Computed values

With r2SCAN, we obtain for Na3MoO3N (No. 31) a magnetic moment per atom of 0.0 μB/atom.

With PBE, we obtain for CsRhPtPb2 (No. 119) a magnetic moment per atom of 0.0 μB/atom.

Calculations on Ac2Rh5B4 (Fmmm) with r2SCAN yield a magnetic moment per atom of 0.0 μB/atom.

Calculations on Ac2Pt (R-3m) with r2SCAN yield a magnetic moment per atom of 0.0 μB/atom.

Calculations on defect chalcopyrite zinc aluminum telluride with PBEsol yield a magnetic moment per atom of 0.0 μB/atom.

With r2SCAN, we obtain for KNa2BaH5 (No. 5) a magnetic moment per atom of 0.0 μB/atom.

With r2SCAN, we obtain for Y5Ni2Bi (No. 140) a magnetic moment per atom of 0.0 μB/atom.

With r2SCAN, we obtain for Li2Y2Cu2P3 (No. 164) a magnetic moment per atom of 0.0 μB/atom.

Calculations on chalcopyrite copper gallium telluride with HSE06 yield a magnetic moment per atom of 0.0 μB/atom.

With r2SCAN, we obtain for Mg2Au (No. 62) a magnetic moment per atom of 0.0 μB/atom.

Calculations on Mg2B3N3Te2 (No. 150) with HSE06+D3 yield a magnetic moment per atom of 0.0 μB/atom.

With r2SCAN, we obtain for K3La2InO6 (No. 12) a magnetic moment per atom of 0.0 μB/atom.

Calculations on LaCCl (No. 12) with r²SCAN+rVV10 yield a magnetic moment per atom of 0.0 μB/atom.

Calculations on RbLuSe2 (No. 186) with r²SCAN+rVV10 yield a magnetic moment per atom of 0.0 μB/atom.

With vdW-DF-cx, we obtain for GaTeCl (Pnnm) a magnetic moment per atom of 0.0 μB/atom.

With r²SCAN+D4, we obtain for 1T-hafnium ditelluride (No. 164) a magnetic moment per atom of 0.0 μB/atom.